First-principles data

At the HSE06-D3(BJ)//r²SCAN+rVV10 with a ωB97M-V cluster correction level, the etch step (*O)3SiF + PF5(g) → (*O)2SiF2 + *OPF4 (PF5 breaking the Si-O back bond) on amorphous SiO2 with a surface OH density of 4.1 nm⁻² (at the Si that starts bonded to F at 1.56, O at 1.61, O at 1.62 and O at 1.63 Å, whose 1.61 Å bond breaks, 1.45 nm² cell) (remark: not checked against measurements; one patch of a glass that a learned potential made; one site of one small amorphous model; the surface is metastable, as it has a lower form) shows an adsorption energy E_ads before reaction (negative = exothermic) of -0.70 eV and a ΔE (separated reactants → product) of -0.14 eV.

At the PBEsol on HSE06 geometries level, the H–O complex (H_i–O_i) in α-aluminum oxide (charge 0, spin 1/2, about C1 symmetry, nucleus: Al with 6 O at 1.80 to 2.24 Å, 1.8 Å from the atom with the most spin) (remark: this charge is never the stable one; the isotropic part lacks core polarization) shows an isotropic component of the aluminum-27 hyperfine interaction of -11.1 MHz and a ²⁷Al anisotropic hyperfine constant b (A∥ = a + 2b) of 1.22 MHz.

According to r²SCAN+SOC + Boltzmann transport with a constant mean free path, Al3Os2 (space group I4/mmm, tetragonal) (r2SCAN structure) (remark: the same calculation in r2SCAN missed its lab check; so anisotropic that a polycrystal's value can lie far from the mean) has an apparent carrier conc. n_Hall at 295 K (from magnitude of avg. RH) of 1.78 ×10²² cm⁻³ and a Hall mobility at 295 K divided by the mean free path in nm of 2.15 cm²/Vs.

At the ωB97X-V level, the initial complex formed between Ni(CO)3 and HI in the gas phase before the oxidative-addition step that yields NiHI(CO)3 (singlet) shows a scissile I–H bond distance of 1.61 Å, a Mayer bond order of the I–H bond broken in the reaction of 0.97, a r_Ni–I (bond formed during the reaction) of 2.69 Å, a MBO of the Ni–I bond that forms in the reaction of 0.36, a r_Ni–H (bond formed during the reaction) of 3.41 Å and a MBO of the Ni–H bond that forms in the reaction of 0.00.

According to transition-state theory on rev-vdW-DF2//r²SCAN+rVV10, the reaction Mg(C5H5)2(g) + H* → MgC5H5* + C5H6(g) (exchange with a surface group; the molecule's C atom bonds to the surface group's H atom, and the rest of the molecule stays on the surface) at a surface N atom on H/AlN(000-1) (H on three top atoms in four, 1.00 nm² cell) (remark: not checked against measurements; crowded by its periodic images) has a log10 of the rate constant in s⁻¹ from an intermediate at 1100 °C of 7.8, a log10 of the rate constant in s⁻¹ from an intermediate at 1350 °C of 8.5 and a log10 of the rate constant in s⁻¹ from an intermediate at 1600 °C of 9.1.

According to rev-vdW-DF2, a 5-layer stack of BN in Ab Ca Ab Bc Ca stacking (sites lettered from the bottom, anions in capitals) (remark: not checked against measurements) has a lattice constant (fixed at the monolayer value) of 2.509 Å, an Eb per interface of 21.32 meV Å⁻², an electrostatic potential difference (vacuum above minus vacuum below) of 283.0 mV and a P_2D (out of plane, positive upward) of 2.506 pC/m.

At the RPBE on rescaled r²SCAN geometries level, interstitial O (O_i) in purple plague (AuAl2) (space group Fm-3m, cubic) (under 1 bar each of H2O and H2, if no compound forms) (remark: not checked against measurements) shows a log10 of the equilibrium concentration of dissolved O in atoms per host atom at 100 °C of -11.9, a log10 of the equilibrium concentration of dissolved O in atoms per host atom at 400 °C of -7.0 and a log10 of the equilibrium concentration of dissolved O in atoms per host atom at 800 °C of -4.6.

At the B3LYP-D4/C-PCM level, the second transition state in the aqueous cleavage of the Si-O bond of Si(OH)3-OH by HF2⁻ (1 further explicit water, etchant at 1 mol/L, associative path; at this point: Si-O breaks and H transfer) shows a Si–O distance to the leaving group of 1.873 Å and a magnitude of the imaginary vibrational frequency of 109 1/cm.

According to r²SCAN+rVV10, a shorted FeCAP made of (001)-oriented Pca21 Hf0.5Zr0.5O2 and (111)-oriented, carbon-terminated TiC electrodes (8 cation planes thick, ordered alloy, rock-salt TiC strained to fit the film, single domain, polarization counted from cubic fluorite, at the interface that the polarization points away from) (remark: not checked against measurements; an electrode reconstructed; an interface reacted) has a number of contacts per unit area between film Zr and electrode Ti atoms of 8.8 per nm², a minimum distance between Zr in the film and Ti in the electrode of 3.21 Å, a mean interfacial bond length between film Zr and electrode Ti of 3.55 Å, a number of contacts per unit area between film Hf and electrode Ti atoms of 8.8 per nm², a minimum distance between Hf in the film and Ti in the electrode of 3.38 Å and a mean interfacial bond length between film Hf and electrode Ti of 3.68 Å.

According to PBEsol, O at the asymmetric 31° grain boundary (-5 -3 4)/(-3 2 1) in θ-CuAl2 (lowest arrangement found, 3.63 solute atoms per nm²) (remark: not checked against measurements; the solute changed the boundary's structure) has an average ΔE_seg per solute relative to the lowest-energy bulk site in CuAl2 (negative values favor segregation) of -0.23 eV.

At the CCSD(T)//PBE0-D3(BJ) level, the gas-phase reaction SnH2(thf) → SnH2 + THF (thf: tetrahydrofuran) (remark: not checked against measurements) shows a reaction enthalpy for bond cleavage at 298 K of 70.5 kJ mol⁻¹.

At the r²SCAN with semicore states level, the 18 Zn atoms in amorphous In-Ga-Zn-O (In:Ga:Zn = 2:1:1) (defect-free, quenched sample 3) (remark: such values missed their lab check; a learned potential made the glass) shows a mean absolute ⁶⁷Zn NQCC (C_Q) over all Zn nuclei of 23.3 MHz and an average absolute nuclear quadrupole coupling constant (C_Q) of ⁶⁷Zn for the 15 sites with 4-fold oxygen coordination of 21.3 MHz.

According to rev-vdW-DF2, SiClCH2CHCH2 adsorbed on Si-terminated CoSi2(111) (remark: this method missed its lab check) has an E_form using CH4, SiH4, HCl and H2 gases as references of 0.91 eV.

At the non-spin-polarized r²SCAN+rVV10//rev-vdW-DF2 in VASP level, the reaction CH3OH* → CH3* + OH* on δ-Ni2Si(100) (remark: the same calculation in rev-vdW-DF2 missed its lab check; these minima needn't be the lowest) shows an activation barrier of the forward step, referenced to the local minimum just before the saddle point of 1.384 eV and a reverse barrier from the local minimum just after the transition state of 1.043 eV.

At the LAK on r²SCAN geometries level, an O atom (bonded to 2 In and 1 Zn; 3.91 Å from the defect) at interstitial H (charge -1; as H on metal; nearest metals Zn at 1.7 Å, In at 2.0 Å, Ga at 2.9 Å, Zn at 2.9 Å and Zn at 3.2 Å) in amorphous In-Ga-Zn oxide (In:Ga:Zn = 3:1:2) (remark: such values missed their lab check; a learned potential made the glass; usually not the lowest form at this charge) shows a C_Q (e²qQ/h) of ¹⁷O of -3.17 MHz.

At the HSE06-D3(BJ)//r²SCAN+rVV10 level, the reaction O-H* + Hf(NMe2)4 → O-Hf(NMe2)3* + HNMe2 (Hf(NMe2)4 = tetrakis(dimethylamido)hafnium) at a full inhibitor layer of 1,2,4-triazole (bound by triazole + OH* → C2H2N3* + H2O; 4.2 per nm²), less one molecule per cell, on amorphous HfO2 with 6.7 OH/nm² (1.19 nm² cell) (remark: not checked against measurements; one patch of a glass that a learned potential made; the top may be a constrained point on the way into the layer) shows an ETS relative to the separated reactants of -0.69 eV and a TS energy on the inhibited surface relative to that on the uninhibited surface, each at its best site of 1.37 eV.

At the HSE06 ΔSCF on r²SCAN+rVV10 geometries level, an N atom (in C6H18HfN3; bonded to 2 C and Hf, and to Zr of the surface; one of 2 alike) of the adsorbed product of the step O-H* + Hf(NMe2)4 → O-Hf(NMe2)3* + HNMe2 on hydroxylated monoclinic ZrO2(-111), with 4.5 bridging OH per nm² (coverage 0.75 per nm²) (remark: not checked against measurements; the product may have lower forms) shows a N 1s binding energy shift relative to N bonded to 2 C and one Hf in gas-phase TDMAH of -0.25 eV.

At the r²SCAN+rVV10 level, the removal of one surface atom as PF3(g) on initially clean InP(110) after adsorption of 16.3 F atoms per nm² (1.47 nm² cell) (remark: not checked against measurements; a rebuilt layer, which a real surface needn't reach; an upper bound) shows a ΔE_rem (minimum over sites found, any ligands supplied by the surface) of 0.56 eV.

At the r²SCAN level, a Zn atom (bonded to 5 O; 3.41 Å from the defect) at an O vacancy (charge +2; the missing O was bonded to 1 In, 1 Ga and 2 Zn; nearest metals In at 2.3 Å, Zn at 2.4 Å, Zn at 2.5 Å, Ga at 2.8 Å and Zn at 3.4 Å) in low-density non-crystalline InGaZnO4 (mass density 5.24 g/cm³) (remark: such values missed their lab check; a learned potential made the glass; the sign means little, as η is near 1) shows a zinc-67 quadrupolar coupling C_Q of 17.9 MHz and an electric field gradient asymmetry parameter of 0.92.

According to RPBE ΔSCF on r²SCAN+rVV10 geometries, a surface Ru atom (bonded to H, O and 9 Ru; 1.1 Å below the adsorbate-free surface's top heavy atom; one of 2 alike) beside reacted H2Se (split into HSe (on Ru) and H (on Ru)) on Ru(0001), with a quarter layer of O in hcp hollows (2×2) (coverage 0.99 per nm²) (remark: its lab check passed, but had no case like this; other products may be lower) has a Ru 3d5/2 BE (vs. EF, one-point calibration to experiment) of 280.05 eV and an EB(Ru 3d5/2) − EB(substrate Ru 3d5/2) of 0.05 eV.

At the HSE06 on r²SCAN geometries level, an O atom (neighbours Zn at 1.96 Å (which has 4 O), In at 2.12 Å (4 O), In at 2.19 Å (6 O), In at 2.56 Å (6 O); 2.78 Å from the defect) at an O vacancy holding one H (charge +1; as H on metal; the missing O was bonded to 3 In; nearest metals In at 1.8 Å, In at 2.1 Å, In at 3.5 Å, In at 3.6 Å and In at 3.6 Å) in amorphous In-Zn oxide (In:Zn = 2:1) (remark: such values missed their lab check; a learned potential made the glass; includes a lasting rearrangement of the glass) shows a C_Q (e²qQ/h) of ¹⁷O of -3.05 MHz and an electric field gradient asymmetry parameter of 0.24.

According to LAK on r²SCAN geometries, an In atom (neighbours O at 2.13, 2.17, 2.17, 2.22, 2.24 and 2.38 Å; nearest metal Zn at 2.80 Å; 3.72 Å from the defect) at an O vacancy holding one H (charge 0; as H on metal; the missing O was bonded to 3 In and 1 Zn; nearest metals Zn at 1.6 Å, In at 2.1 Å, In at 2.2 Å, In at 3.6 Å and In at 3.6 Å) in amorphous In-Ga-Zn-O (In:Ga:Zn = 4:1:1) (remark: a learned potential made the glass; this form is never the stable one in HSE06) has a s contribution to the local spin moment in the PAW sphere of 0.002 electrons, a spin-up minus spin-down p occupancy of the atom's PAW sphere of 0.002 electrons and a local d spin magnetization in the PAW sphere of 0.001 electrons.

At the HSE06 level, tetragonal (P42/nmc) Hf0.5Zr0.5O2 with Y on 12.5% of the cation sites and compensating vacancies on 3.12% of the O sites (stress-free, one quasi-random Hf14Zr14Y4O62 cell) (remark: not checked against measurements; the tetragonal cell is distorted, and is tetragonal only on average) shows a shortest axis of the pseudocubic unit cell of 5.113 Å, an intermediate pseudo-cubic cell parameter of 5.113 Å and a longest cell edge in the pseudocubic setting of 5.160 Å.

According to r²SCAN+rVV10, atomic N adsorbed on θ-TaN(0001), with a full layer of NH in the places of the next N (coverage 1.12 per nm²) (remark: an idealized termination; a bond of the surface opens) has a substrate deformation energy E_def,sub of 4.34 eV, an interaction energy of the deformed adsorbate and surface of -7.76 eV, a ΔEc,nl on adsorption (nonlocal dispersion term) of -0.12 eV, a zero-point energy change upon adsorption (ΔZPE) of 0.13 eV and a harmonic wavenumber of the highest-frequency adsorbate mode of 1267 1/cm.

According to r²SCAN on r²SCAN+rVV10 geometries, an N atom (in F2N; bonded to 2 F, and to Ti of the surface) of reacted NF3 (split into F2N (on Ti) and F (on Ti)) on TiN(111) with a complete O monolayer at the would-be N positions and 1/3 ML of H bound to O (coverage 1.08 per nm²) (remark: an idealized termination; other products may be lower) has a ground-state Bader charge of N of 0.17 e, an atoms-in-molecules (AIM) charge on N with the core vacancy present and its charge counted of -0.05 e and an adsorbate Bader electron gain in the core-hole state (overstates charge transfer) of 0.97.

At the PBEsol (partly with r²SCAN force constants) + T-matrix and Boltzmann transport level, Cu replacing C (CuC) in 3C-silicon carbide (space group F-43m, cubic) (charge +3, Cu relaxed off the site, like an interstitial beside a vacancy, no free-carrier scattering, 1e20 defects/cm³) (remark: the same calculation in r2SCAN missed its lab check on dopants that give free carriers; may not be converged in the phonon mesh; from a small supercell, whose images affect the defect strongly) shows a κL (300 K, defect mass perturbation only) of 238 W/m-K.

According to RPBE + harmonic transition-state theory on rescaled r²SCAN geometries and vibrations, interstitial O (O_i) diffusion in titanium aluminide (TiAl) (space group P4/mmm, tetragonal) (in the slowest direction, nearly isotropic) (remark: not checked against measurements; run without spin, though r2SCAN would give the crystal moments; a lower path may have been missed; reaching this path from the most stable site may cost more) has a log10 diffusivity (m²/s, T = 100 °C) of -22.0, a log10 diffusivity (m²/s, T = 400 °C) of -14.8, a log10 diffusivity (m²/s, T = 800 °C) of -11.5, a diffusion activation energy Q (from the slope of the Arrhenius plot at 400 °C) of 1.18 eV and a log₁₀ of the diffusivity prefactor in m²/s at 400 °C of -6.0.

According to PBEsol at r²SCAN's lattice, B on Si's site next to interstitial Na in diamond cubic Si (space group Fd-3m) (charge 0, C3v symmetry) has a smallest bond length r(B–Si) at the defect centre (64-site cell, one-point Brillouin-zone sampling) of 2.063 Å and a d(Na–B) at the defect (64-atom host supercell, 1 k-point) of 2.355 Å.

According to PW6B95-D3(BJ)//ωB97X-D3(BJ), an intermediate of the gas-phase silylation Pt(CH3)2(cod) + Si2H6 → Pt(SiH3)(CH3)(cod) + SiH3CH3 (singlet, whose only reacting bonds are the old Pt-C and the new Pt-Si; cod: 1,5-cyclooctadiene) (remark: not checked against measurements) has an enthalpy minus the summed enthalpies of the isolated reactants, all at 298 K of -36.1 kJ mol⁻¹.

According to HSE06 on r²SCAN+rVV10 geometries, the 180° domain boundary on (31-40) in wurtzite InN (an IDB* with a kink every 3½ cells, whose step moves those kinks, at +2% biaxial strain across the polar axis) (remark: not checked against measurements) has a domain wall formation energy (DWE) of 199.8 mJ/m² and a domain-wall migration barrier per unit area of 80.7 mJ/m².

According to scalar-relativistic CCSD(T), an isolated system of one neutral hydrogen atom and one neutral molybdenum atom (lowest electronic state found, relative to the separate atoms) (remark: not checked against measurements) has an interatomic potential energy U(r) at r = 0.7 Å of 36.77 eV, an interatomic potential energy U(r) at r = 0.8 Å of 21.68 eV, an interatomic potential energy U(r) at r = 0.9 Å of 12.62 eV, an interatomic potential energy U(r) at r = 1 Å of 6.955 eV, an interatomic potential energy U(r) at r = 1.1 Å of 3.304 eV and an interatomic potential energy U(r) at r = 1.2 Å of 0.934 eV.

According to r²SCAN, an unsupported 2.98-nm-thick nanosheet with (100) faces, made of tantalum (Ta) (space group Im-3m, cubic) (18 atomic layers) (remark: not checked against measurements) has an energy per atom relative to the bulk crystal at 0 K of 0.201 eV per atom and an energy relative to bulk, normalised to the nominal surface area (T = 0 K) of 2.64 J/m2.